Q: What does TASK give for defect complex of an oxygen vacancy and an added nitrogen atom near the a-La2O3/a-SiO2 heterointerface (d_int = 1.8 Å (in a-La2O3, from interface #1)) (remark: one site in one model; includes a wider rearrangement of the stack; the same calculation in HSE06 missed its lab check)?
A: The (+1/-1) charge transition level above the a-La2O3 VBM is 1.81 eV.